Computed values

When Sr2Pt3ZnAl4 (P-4m2) is calculated with r²SCAN, the absolute value of the nuclear quadrupole coupling constant of zinc is 0.247 MHz and the highest zero-field quadrupole resonance frequency of the Zn nuclei is 0.074 MHz.
We ran r²SCAN on PtCu2Au (Pmmm) and found that its main component V_zz of the EFG tensor at Au is 13.0 ×10²¹ V/m², its (V_xx − V_yy)/V_zz at the Au site is 0.90, its absolute value of the nuclear quadrupole coupling constant of gold is 171 MHz and its highest zero-field quadrupole resonance frequency of the Au nuclei is 96.6 MHz.